Computed values

| formula | symmetry | case | method | result |
|---|---|---|---|---|
| CsCl-type ruthenium aluminide | - | -3% [111] uniaxial strain | vdW-DF-cx | D(E) averaged from about 0.2 eV below to about 0.2 eV above EF 0.764 states/eV per atom; average band velocity magnitude at EF 5.705 10⁵ m/s; ħω_p (directional average) 7.925 eV; basal-plane Drude plasma energy ħω_p 7.872 eV; intraband plasma frequency ωp (E ∥ c) 8.030 eV; ⟨ρλ⟩ (orientational average) 5.537 10⁻¹⁶ Ω m² |
| ordered GeS1.5Te0.5 | #6 | - | rVV10 | D(E) averaged from about 0.2 eV below to about 0.2 eV above EF 0.306 states/eV per atom |